Simulation summary

- TS of the ligand exchange ZrCl4(g) + Si2H6(g) → ZrHCl3(g) + SiH3SiH2Cl(g), singlet-state reaction: ωB97X-D3(BJ) MBO(Zr–H) for the additional bond between reactants 1 and 2 0.15, Hirshfeld fragment charge (first reactant) -0.06 e